Rb₂PdAsP (P2₁/m) | optB88-vdW (remark: doubtful: it includes the strain energy of another functional's geometry) | mixing energy relative to Rb₂PdP₂ and Rb₂PdAs₂ in the Cmcm structure 6.958 meV/atom